Calculated properties

ordered Cd₀.₂₅Zn₀.₇₅Se (No. 38) by r2SCAN+rVV10 and r2SCAN -> hole-polaron mass m_pol 0.56 m_0